Simulation summary

With PBEsol, we obtain for MnBa3Sb2O6 (No. 164) a frequency of the lowest Γ-point optical mode (negative values denote imaginary frequencies) of 91.60 cm^-1.
Calculations on W2La3N6 (No. 139) with PBEsol yield a frequency of the lowest Γ-point optical mode (negative values denote imaginary frequencies) of 74.45 cm^-1.
With rVV10, we obtain for SnPtS3Se (Cm) a frequency of the lowest Γ-point optical mode (negative values denote imaginary frequencies) of 48.12 cm^-1.
Calculations on Nb3TaC2N2 (No. 187) with PBEsol yield a frequency of the lowest Γ-point optical mode (negative values denote imaginary frequencies) of 99.99 cm^-1.